r²SCAN+rVV10 predicts that RbTl2ZnBr5 (space group I4/mcm) has an ab-plane effective electron mass of 0.57 mₑ and a m<sub>e</sub>* along c of 2.0 mₑ.
r2SCAN predicts that YHf<sub>2</sub>Cu<sub>4</sub>Si<sub>4</sub> (space group #71) has a Si 3p orbital occupancy per atom of 3.2 and an occupied Si 3p band center relative to the Fermi level of -4.01 eV.